W2CrMn (space group Fm-3m, No. 225)
functional: PBEsol
computed band-gap energy: 0.00 eV

Pt5Ni4Co (space group P4/mmm, No. 123), shear strain of +3.6% between the [110] and [001] directions
functional: PET-OMat-S (machine-learned potential)
energy relative to the unstrained structure: 6.014 meV atom⁻¹
stress in shear: 4.024 GPa

Zn6CTeCl6 (space group P4/mmm, No. 123)
functional: LDA
formation energy: -0.49 eV/atom

Co4NiPt3 (space group Cm, No. 8), in the unit cell of Co4PdPt3
functional: PBEsol+DMFT
maximum long-time d-shell magnetic moment in the paramagnetic phase: 1.409 μB
largest instantaneous d-electron local moment: 1.836 μB
quasiparticle mass renormalisation: 2.918

Ba2MnP2O8 (space group C2/m), +1.6% biaxial strain in the (001) plane
functional: PBEsol
remark: doubtful
reciprocal of the direction-averaged inverse hole effective mass: 1.834 m_0

Sn3S5Te (space group P3m1, No. 156), in the unit cell of Zr3S5Te
functional: TM
density of states N(E) averaged over approximately EF ± 0.2 eV: 0.178 states/eV per atom

TiPd7 (space group P-6m2, No. 187)
functional: PET-OMat-S (machine-learned potential)
lowest zone-center optical phonon frequency (negative if imaginary): 25.97 1/cm

C16H28CuN2O2 (space group C2/c, No. 15), -2.25% biaxial strain parallel to (100), zero out-of-plane strain
functional: r2SCAN+D3(BJ)
largest single-site spin moment (m_max): 0.614 μB
energy relative to the unstrained structure: 0.501 meV atom⁻¹
⟨σ∥⟩ (tension positive): -0.504 GPa

Sc2Mn2Ga2C (space group C2/m, No. 12)
functional: SOGGA
remark: doubtful: it includes the strain energy of another functional's geometry
formation energy: -0.49 eV/atom

Cd2STe (space group R3m, No. 160), R3m-type order, 38% pairs of dissimilar atoms
functional: r²SCAN
cell volume per atom: 30.1 Å³ per atom

C16Co2F24Se8 (space group P-1)
functional: rVV10
cell volume per atom: 14.8 Å³ per atom

HfFe2In (space group P4/mmm, No. 123)
functional: r²SCAN
remark: doubtful; without LO-TO splitting
highest-frequency Γ mode without LO–TO splitting: 218 1/cm